crystal	case	theory	remark	result
amorphous HfO₂ sandwiched between TaN(001) electrodes with 4.8 additional O atoms/nm²	Ta atom (bonded to 3 O at 1.99 to 2.12 Å and 5 N at 2.19 to 2.52 Å; bonded to the added O; 0.5 Å outside the electrode's outer plane) at interstitial O (2.2 Å into the amorphous HfO2 from the electrode's outer plane) in a stack	r2SCAN ΔSCF	atoms' shifts narrowly missed their lab check; one small model of the interface; the stack has a lower, rebuilt form	Ta 4f XPS binding energy difference (solid vs. Fermi level minus gas-phase TaF₅ vs. vacuum level) -10.59 eV; shift in the tantalum 4f binding energy from its average in the interior of the electrode in the structure without the defect 1.27 eV
amorphous Ta₂O₅ sandwiched between TiN(001) electrodes with 5.2 additional O atoms/nm²	Ta atom (bonded to 6 O at 1.86 to 2.22 Å; 3.5 Å into the amorphous Ta2O5 from the electrode's outer plane) in a stack	LAK ΔSCF on r2SCAN geometries	atoms' shifts narrowly missed their lab check; one small model of the interface; the oxide's binding energies are probably too high	Ta 4f XPS binding energy difference (solid vs. Fermi level minus gas-phase TaF₅ vs. vacuum level) -10.24 eV
amorphous SiO₂ sandwiched between TaN(001) electrodes with 4.0 additional O atoms/nm²	Ta atom (bonded to 5 N at 2.15 to 2.29 Å and 2 Ta at 2.73 Å; in the electrode's outer plane) in a stack	PBEsol ΔSCF on r2SCAN geometries	atoms' shifts narrowly missed their lab check; one small model of the interface	Ta 4f XPS binding energy difference (solid vs. Fermi level minus gas-phase TaF₅ vs. vacuum level) -11.52 eV; Ta 4f BE shift vs. the electrode-interior average -0.16 eV; tantalum 4f binding energy shift excluding final-state screening, measured from the average line inside the electrode -0.17 eV; final-state relaxation contribution to the Ta 4f binding-energy shift with respect to the average line inside the electrode 0.01 eV
amorphous Al₂O₃ sandwiched between TaN(001) electrodes with 4.8 additional O atoms/nm²	mean line of the regular Ta atoms inside the electrode in a stack	LAK ΔSCF on r2SCAN geometries	one small model of the interface; the stack has a lower, rebuilt form	Ta 4f XPS binding energy difference (solid vs. Fermi level minus gas-phase TaF₅ vs. vacuum level) -11.65 eV